DFT results

At the r²SCAN level, Zr<sub>2</sub>Mn intermetallic (P-3m1) shows a bare Drude plasma energy of 2.27 eV, a lowest bare plasma energy over all polarisations of 1.93 eV, a ħω of the lowest plasmon of 16.32 eV, a plasmonic quality factor −ε<sub>1</sub>/ε<sub>2</sub> at 633 nm of 0.10, a solar energy absorption of an opaque layer of 38 % and a T<sub>lum</sub> (film thickness 10 nm) of 21 %.
At the r²SCAN level, ZrPdCu<sub>4</sub> intermetallic (F-43m) shows a plasma energy ħω_p of 2.89 eV, an rms Fermi velocity ⟨v_F²⟩^(1/2) of 4.08 ×10⁵ m/s and a ρλ of 26.0 ×10⁻¹⁶ Ω m².
According to r²SCAN, PrP<sub>3</sub>O<sub>9</sub>·3H<sub>2</sub>O (P-6) (remark: 4f levels left out) has a ∂E<sub>g</sub>/∂p of 106 meV/GPa, a calculated band gap volume deformation potential of -4.01 eV, a calculated volume deformation potential of the minimum direct band gap of -4.66 eV and a bulk modulus −V(∂P/∂V) of 37.8 GPa.
At the r²SCAN level, L21 Pd<sub>2</sub>TiIn shows a wavelength of the reflectance dip of 440 nm and a minimum reflectance of the dip of 36 %.
According to r²SCAN, the 119Sn Mössbauer resonance in ZrSn intermetallic (Pnma) has a Sn Mössbauer shift δ (w.r.t. CaSnO<sub>3</sub> or SnO<sub>2</sub>) of 1.75 mm/s, a quadrupole splitting (QS) at the Sn site of -0.79 mm/s, a V<sub>zz</sub> at the Sn nucleus of 8.56 ×10²¹ V/m² and an asymmetry parameter of the electric field gradient at Sn of 0.85.
At the r²SCAN level, Zr<sub>2</sub>SnSb<sub>3</sub> (zirconium tin antimonide) (P-4m2) shows a calculated E<sub>g</sub> of 0.00 eV.
At the r²SCAN level, CaYPtSi<sub>3</sub> (calcium yttrium platinum silicide) (Imm2) shows a ρλ product along the least favorable axis of 23.2 ×10⁻¹⁶ Ω m².
According to r²SCAN, Ba2Ga3Sn (Fmmm) has a CIE L* of 71, a CIELAB a* (+ red, − green) of 9, a b* of -1 and a chroma (C*<sub>ab</sub>) of 9.
According to r²SCAN, Cs<sub>2</sub>LaGdO<sub>4</sub> (cesium lanthanum gadolinium oxide) (P-3m1) has an average spin moment per Gd atom including induced moments of 7 μ_B.
At the r²SCAN+rVV10 level, PdTe<sub>2</sub> (palladium telluride) (Cmc2<sub>1</sub>) shows a ρλ product along the least favorable axis of 24.7 ×10⁻¹⁶ Ω m².
At the r²SCAN+rVV10 level, C7H9CuIN (C2/c) shows a mean Bader atomic volume of nitrogen of 13.3 Å³, a mean Bader atomic volume of hydrogen of 6.8 Å³, a mean Bader atomic volume of copper of 14.8 Å³, a mean Bader atomic volume of carbon of 10.1 Å³ and a mean Bader atomic volume of iodine of 42.0 Å³.
According to r²SCAN+rVV10, C<sub>6</sub>H<sub>6</sub>N<sub>4</sub>S<sub>2</sub> (P2<sub>1</sub>/c) has a K<sub>0</sub> of 19 GPa.
According to r²SCAN, Sc<sub>8</sub>IrPd<sub>2</sub> intermetallic (C2/m) has an imaginary part of the interband dielectric function at 3 eV of 9.8 and an imaginary part of the interband dielectric function at 5 eV of 8.8.
According to r²SCAN, MgZnMn<sub>4</sub>S<sub>8</sub> (magnesium zinc manganese sulfide) (I-4m2) has a V<sub>zz</sub> at the Mg nucleus of 0.52 ×10²¹ V/m², an asymmetry parameter of the electric field gradient at Mg of 0.00, a magnitude of C<sub>Q</sub>(Mg) of 2.49 MHz, a highest NQR transition frequency for Mg of 0.747 MHz, a V<sub>zz</sub> at the Zn nucleus of 1.21 ×10²¹ V/m² and an asymmetry parameter of the electric field gradient at Zn of 0.00.
At the r²SCAN+U level, CoNb<sub>2</sub>(P<sub>2</sub>O<sub>7</sub>)<sub>3</sub> (P2<sub>1</sub>/c) shows a VB1–VB2 splitting in the spin channel of the VBM of 0.00 eV and a splitting between the highest spin-up and highest spin-down valence states of 0.67 eV.
At the r²SCAN level, YSc<sub>7</sub> intermetallic (Immm) shows an average QTAIM charge of Y of 0.16 e and an average QTAIM charge of Sc of -0.02 e.